{"compound": "Cs3I3O7", "space_group": "P1", "system": "wavelength: 1064", "method": "crystal optics for second-harmonic generation (r²SCAN+rVV10's bands, shifted to HSE06's gap)", "walk-off of the best phase-matched direction at 1064 nm [degrees]": 3.9, "birefringence at 1064 nm": 0.172, "shortest phase-matched harmonic [nm]": 398}
{"compound": "MgRb2SiS4", "space_group": "C2", "system": "wavelength: 1064", "method": "crystal optics for second-harmonic generation (r²SCAN+rVV10's bands, shifted to HSE06's gap)", "walk-off of the best phase-matched direction at 1064 nm [degrees]": 2.7, "birefringence at 1064 nm": 0.101, "shortest phase-matched harmonic [nm]": 357}